- Np₂H₄S (space group R3̄m): DFT-r2SCAN field gradient Vzz (S) 0.63 ×10²¹ V/m², field gradient's asymmetry (S) 0.69, quadrupole coupling size (S) 1.06 MHz, highest NQR line (S) 0.573 MHz
- Zn₂SrBr₆ (space group C2/c): r²SCAN+rVV10 field gradient Vzz (Sr) 1.10 ×10²¹ V/m², field gradient's asymmetry (Sr) 0.53, quadrupole coupling size (Sr) 8.14 MHz, highest NQR line (Sr) 1.33 MHz, field gradient Vzz (Zn) 1.93 ×10²¹ V/m², field gradient's asymmetry (Zn) 0.49
- IrCoSr₂ (space group R3m): r²SCAN+rVV10 field gradient Vzz (Co) 3.06 ×10²¹ V/m², field gradient's asymmetry (Co) 0.00, quadrupole coupling size (Co) 31.1 MHz, highest NQR line (Co) 6.65 MHz
- Cu3CoS4 (space group P-43m): DFT-r2SCAN field gradient Vzz (Cu) -1.91 ×10²¹ V/m², field gradient's asymmetry (Cu) 0.00, quadrupole coupling size (Cu) 10.1 MHz, highest NQR line (Cu) 5.07 MHz, field gradient Vzz (Co) 0.11 ×10²¹ V/m², field gradient's asymmetry (Co) 0.00
- ZnCu₃ (space group Imm2): DFT-r2SCAN field gradient Vzz (Zn) 1.03 ×10²¹ V/m², field gradient's asymmetry (Zn) 0.67, quadrupole coupling size (Zn) 3.04 MHz, highest NQR line (Zn) 0.850 MHz
- NiTa₂As (space group Amm2): DFT-r2SCAN field gradient Vzz (Ni) -2.32 ×10²¹ V/m², field gradient's asymmetry (Ni) 0.74, quadrupole coupling size (Ni) 9.08 MHz, highest NQR line (Ni) 4.94 MHz, field gradient Vzz (As) 3.55 ×10²¹ V/m², field gradient's asymmetry (As) 0.66
- SnCuTi₂ (space group P4/mmm): DFT-r2SCAN field gradient Vzz (Ti) -2.46 ×10²¹ V/m², field gradient's asymmetry (Ti) 0.19, quadrupole coupling size (Ti) 14.7 MHz, highest NQR line (Ti) 3.14 MHz, field gradient Vzz (Cu) -4.96 ×10²¹ V/m², field gradient's asymmetry (Cu) 0.00
- TaBaSbS₆ (space group P312): r²SCAN+rVV10 field gradient Vzz (S) 10.3 ×10²¹ V/m², field gradient's asymmetry (S) 0.32, quadrupole coupling size (S) 17.3 MHz, highest NQR line (S) 8.78 MHz
- La2Au4AlGe3 (space group P-4m2): DFT-r2SCAN field gradient Vzz (La) 4.62 ×10²¹ V/m², field gradient's asymmetry (La) 0.95, quadrupole coupling size (La) 23.0 MHz, highest NQR line (La) 4.46 MHz, field gradient Vzz (Al) -2.34 ×10²¹ V/m², field gradient's asymmetry (Al) 0.00
- CuYCaS₃ (space group Cmcm): DFT-r2SCAN field gradient Vzz (Ca) -1.62 ×10²¹ V/m², field gradient's asymmetry (Ca) 0.76, quadrupole coupling size (Ca) 1.60 MHz, highest NQR line (Ca) 0.322 MHz, field gradient Vzz (Y) 2.70 ×10²¹ V/m², field gradient's asymmetry (Y) 0.29
- AlGaMgGe (space group R3m): DFT-r2SCAN field gradient Vzz (Ge) 0.31 ×10²¹ V/m², field gradient's asymmetry (Ge) 0.00, quadrupole coupling size (Ge) 1.46 MHz, highest NQR line (Ge) 0.243 MHz
- CaNi2AsP (space group I4mm): DFT-r2SCAN field gradient Vzz (P) 6.52 ×10²¹ V/m², field gradient's asymmetry (P) 0.00